tetragonal CoNb$_2$ [I4/mcm, No. 140] by r²SCAN -> volume 15 A^3/atom